First-principles data

* In2Pd2Sn (P-3m1): r²SCAN N(E) within ~0.2 eV of EF 0.240 states/eV per atom, isotropically averaged Drude plasma energy 5.324 eV, ħω_p,ab 5.945 eV, ωp ∥ c 3.785 eV, ρ × λ (directional average) 17.71 10⁻¹⁶ Ω m², product of resistivity and electron mean free path in the ab plane 14.47 10⁻¹⁶ Ω m²
* CrFeTa2 (Fm-3m), +2% isotropic strain within the (001) plane: TM N(E) within ~0.2 eV of EF 0.370 states/eV per atom, mean Fermi velocity ⟨vF⟩ 3.411 10⁵ m/s, E_strain 18.43 meV/atom, half-trace of the in-plane stress tensor (compression negative) 10.08 GPa
* IrPt7 (Fm-3m): GGA-PBEsol N(E) within ~0.2 eV of EF 1.691 states/eV per atom
* Cu3GeN (Pm-3m): GGA-PBEsol N(E) within ~0.2 eV of EF 0.461 states/eV per atom, Voigt–Reuss–Hill shear modulus 26.52 GPa, E_VRH 75.00 GPa, C11 200.0 GPa, C12 118.2 GPa, C44 19.71 GPa
* NbO6Sr2Ti (I4/m), uniaxial [110] strain of +3%, laterally clamped: HSEsol N(E) within ~0.2 eV of EF 0.194 states/eV per atom
* AuCuY2 (Fm-3m): r²SCAN N(E) within ~0.2 eV of EF 0.539 states/eV per atom, mean Fermi velocity ⟨vF⟩ 5.138 10⁵ m/s, isotropically averaged Drude plasma energy 4.468 eV, ρ × λ (directional average) 14.74 10⁻¹⁶ Ω m²
* ordered Mg3Si0.5Sn0.5 (Amm2): r2SCAN+SOC N(E) within ~0.2 eV of EF 0.346 states/eV per atom
* scandium dioxide (P-1), +2% [001] uniaxial strain: r2SCAN+D3(BJ) N(E) within ~0.2 eV of EF 0.306 states/eV per atom, E_strain 1.875 meV/atom, uniaxial tensile stress (negative in compression) 2.804 GPa
* AuBaSn (P6_3/mmc): HSEsol N(E) within ~0.2 eV of EF 0.836 states/eV per atom
* Pt2S4Te2Zr (P3m1), keeping the Hf2ZrS4Te2 lattice: HSE N(E) within ~0.2 eV of EF 0.073 states/eV per atom
* HfP2V3 (I4mm), (110) biaxial strain, ε∥ = +1.5%, ε⊥ = 0: MS-B86bl N(E) within ~0.2 eV of EF 0.737 states/eV per atom, E_strain 8.812 meV/atom, half-trace of the in-plane stress tensor (compression negative) 6.783 GPa
* IrO5W (Amm2): DFT-LDA N(E) within ~0.2 eV of EF 0.242 states/eV per atom
* AgCd5 (P-6m2), keeping the Au5Ag lattice: vdW-DF-cx (remark: doubtful) N(E) within ~0.2 eV of EF 0.237 states/eV per atom
* CuPtAl2 (Cmmm), on the lattice of IrPtAl2: WC N(E) within ~0.2 eV of EF 0.274 states/eV per atom, mean Fermi velocity ⟨vF⟩ 8.192 10⁵ m/s
* AuBa2La (P4/mmm): AM05 N(E) within ~0.2 eV of EF 1.441 states/eV per atom, mean Fermi velocity ⟨vF⟩ 2.988 10⁵ m/s
* BInNbTi2 (P4/mmm), keeping the HfTi2InB lattice: r2SCAN+SOC N(E) within ~0.2 eV of EF 0.735 states/eV per atom
* AlCu2La (P6_3/mmc): r²SCAN N(E) within ~0.2 eV of EF 0.773 states/eV per atom
* AuCa2Mg3 (R-3m): DFT-LDA (remark: doubtful) N(E) within ~0.2 eV of EF 0.688 states/eV per atom
* VAu4 (I4/mmm), +1.5% biaxial strain in the (001) plane: HSE N(E) within ~0.2 eV of EF 0.434 states/eV per atom, E_strain 2.539 meV/atom, half-trace of the in-plane stress tensor (compression negative) 1.642 GPa
* In2TiY2 (Immm), keeping the Y2ScIn2 lattice: LAK N(E) within ~0.2 eV of EF 0.419 states/eV per atom, spin polarisation in the vicinity of the Fermi level 37.82 %, highest spin magnetic moment among all atomic sites 1.349 μB
* ordered W0.25Mo0.75C (P-6m2): r²SCAN N(E) within ~0.2 eV of EF 0.196 states/eV per atom
* As2CaCu4 (R-3m), +4.5% shear deformation between [0001] and [1-100]: r2SCAN+SOC N(E) within ~0.2 eV of EF 0.183 states/eV per atom, E_strain 2.106 meV/atom, shearing stress 0.976 GPa
* AsIn2N (P3m1): WC N(E) within ~0.2 eV of EF 0.190 states/eV per atom, mean Fermi velocity ⟨vF⟩ 3.662 10⁵ m/s
* Ni2Si2Ti (I4/mmm), at 10 GPa: HSE N(E) within ~0.2 eV of EF 0.516 states/eV per atom
* AlLa3O (Pm-3m), +1.12% shear deformation between [110] and [001]: mBEEF N(E) within ~0.2 eV of EF 0.621 states/eV per atom, E_strain 0.301 meV/atom, shearing stress 0.361 GPa
* Cu2GePd3 (Cmmm): DFT-LDA N(E) within ~0.2 eV of EF 0.277 states/eV per atom
* AlCo2Si (Fm-3m), (110) biaxial strain, ε∥ = +1.6%, ε⊥ = 0: TPSS N(E) within ~0.2 eV of EF 0.289 states/eV per atom, mean Fermi velocity ⟨vF⟩ 6.222 10⁵ m/s, spin polarisation in the vicinity of the Fermi level 61.15 %, highest spin magnetic moment among all atomic sites 0.638 μB
* CaNiRhSi2 (I-4m2), +2.4% [110] uniaxial strain: HSE N(E) within ~0.2 eV of EF 0.454 states/eV per atom, E_strain 2.719 meV/atom, uniaxial tensile stress (negative in compression) 2.032 GPa
* GaHgS2 (I4/mcm), keeping the InGaS2 lattice: mBEEF N(E) within ~0.2 eV of EF 0.319 states/eV per atom
* CMn3Zn (Pm-3m), -2.4% isotropic strain within the (110) plane: GGA-PBEsol N(E) within ~0.2 eV of EF 0.950 states/eV per atom, spin polarisation in the vicinity of the Fermi level -29.39 %, highest spin magnetic moment among all atomic sites 1.664 μB, E_strain 11.61 meV/atom, half-trace of the in-plane stress tensor (compression negative) -7.774 GPa [experimental value: unstrained CMn3Zn (cubic, Pm-3m): ordered moment 1.6 μB (for Mn, ferromagnetic cubic phase, between 233 K and 380 K)]
* La2C (P-3m1): r2SCAN+D3(BJ)-ATM N(E) within ~0.2 eV of EF 0.621 states/eV per atom, mean Fermi velocity ⟨vF⟩ 3.435 10⁵ m/s, isotropically averaged Drude plasma energy 2.915 eV, ħω_p,ab 2.986 eV, ωp ∥ c 2.770 eV, ρ × λ (directional average) 25.14 10⁻¹⁶ Ω m²
* Rh2SrZn (R-3m): optPBE-vdW N(E) within ~0.2 eV of EF 0.833 states/eV per atom, mean Fermi velocity ⟨vF⟩ 2.005 10⁵ m/s, Voigt–Reuss–Hill shear modulus 28.62 GPa, E_VRH 75.77 GPa, C11 185.0 GPa, C12 75.80 GPa